DFT results

monoclinic Au4Zn5 (C2/m, No. 12) by DFT (r2SCAN) => reflectance (450 nm) 68 %, reflectance (550 nm) 76 %, reflectance (633 nm) 77 %, reflectance (650 nm) 78 %
monoclinic Au4La3Pd2 (C2/m, No. 12) by DFT (r2SCAN) => interband ε2 (3 eV) 10, interband ε2 (5 eV) 7.5
monoclinic F7OV2 (Pc, No. 7) by r2SCAN+U+rVV10 => Curie temperature 1.3 K, mean field temperature 1.9 K, Curie Weiss temperature 1.9 K, magnon bandwidth 1.9 meV, spin wave stiffness 3.6 meV Å², exchange stiffness 0.01 pJ/m
WTeO6 (R-3) by DFT (r2SCAN) => nearest neighbours (Te–O) 1.90 Å, nearest neighbours (W–O) 1.90 Å